Simulation summary

## Zr$_{5}$Sn$_{3}$ [P6$_{3}$/mcm, No. 193]
DFT-r2SCAN results
bulk modulus B$_{0}$: 111 GPa

## Rb$_{3}$Ga$_{13}$As$_{10}$ [Pm$\bar{3}$, No. 200]
r2SCAN+rVV10 results
net magnetic moment μ: 0.00 μ_B/atom

## Fe$_{2}$Zn [C2/m, No. 12]
DFT-r2SCAN results
signed distance to the hull of all other phases (positive above): 17 meV/atom
electronic DOS g(E$_{F}$): 0.49 per eV per atom

## NaPd$_{3}$ [Pm$\bar{3}$m, No. 221]
DFT-r2SCAN results
D$_{calc}$: 9.09 g cm⁻³
cohesive energy per atom: 3.36 eV per atom
electronic DOS g(E$_{F}$): 0.969 per eV per atom

## Cu3Ga [I4/mmm]
DFT-r2SCAN results
ΔE$_{f}$: -0.10 eV per atom

## Mn5Si3-type Zr$_{5}$Si$_{3}$ (10$\bar{1}$0) surface [P6$_{3}$/mcm, No. 193]
DFT-r2SCAN results
γ$_{surf}$: 2.16 J/m2

## gadolinium monoxide [P3m1, No. 156]
DFT-r2SCAN results
volume per atom: 17.7 A^3/atom

## TlZr$_{2}$AsTe$_{2}$ [P$\bar{3}$m1, No. 164]
the RPA on formation and cohesion (on r2SCAN's orbitals) results
remark: from hcp Zr
ACFDT-RPA formation energy: -0.96 eV per atom

## ordered AcSb$_{0.5}$As$_{0.5}$ [P6$_{3}$/mmc, No. 194]
r2SCAN+rVV10 results
computed VBM–CBM gap: 0.05 eV

## Zn$_{5}$Ni$_{24}$FeO$_{30}$ [C2/m, No. 12]
r2SCAN+U results
D$_{calc}$: 6.77 g cm⁻³
signed distance to the hull of all other phases (positive above): 27 meV/atom

## Cs$_{4}$Zr$_{5}$O$_{12}$ (0001) surface [P6$_{3}$/mmc, No. 194]
r2SCAN+rVV10 results
γ$_{surf}$: 0.39 J/m2

## SrPdC$_{4}$ [P6/mmm, No. 191]
DFT-r2SCAN results
ΔE$_{f}$: -0.18 eV per atom

## Ti5AlGeSi8 [P-1]
DFT-r2SCAN results
ΔE$_{f}$: -0.48 eV per atom

## CePd₄Al₈ [I4/mmm]
DFT-r2SCAN results
volume per atom: 16.4 A^3/atom

## AuInSn [F-43m]
DFT-r2SCAN results
average formation energy E$_{f}$ for a vacancy set: 0.58 eV

## BiIn$_{2}$O$_{3}$F$_{3}$ [P2/c, No. 13]
DFT-r2SCAN results
D$_{calc}$: 7.23 g cm⁻³
signed distance to the hull of all other phases (positive above): 37 meV/atom
cohesive energy per atom: 4.18 eV per atom